Formula & Case & Functional & Remark & Lower limit of log10 of the uptake-rate ratio Cu(111)/ZrO$_{2}$ at 150 °C & Lower limit of log10 of the uptake-rate ratio Cu(111)/ZrO$_{2}$ at 350 °C & Upper limit of log10 of the uptake rate on Cu(111) over that on ZrO$_{2}$ at 150 °C & Upper limit of log10 of the uptake rate on Cu(111) over that on ZrO$_{2}$ at 350 °C \\
\hline
bare Cu(111) versus hydroxylated monoclinic ZrO$_{2}$($\bar{1}$11), with 4.5 bridging OH per nm² & initial uptake of HfCl4 after the inhibitor 3-hexyne (100 Pa; a layer with a one-molecule gap in each cell wherever it stays), p$_{precursor}$ = 10 Pa & transition-state theory on rev-vdW-DF2//r²SCAN+rVV10 (no better than guessing on published processes) & this method missed its lab check on sticking probabilities; first steps on ideal surfaces, not a film's selectivity; the limits are for a further step that takes 1 s or no time; this approach missed its lab check on selectivity; uptake on ZrO2 is rough & -8.8 & -11.1 & 0.0 & -0.1 \\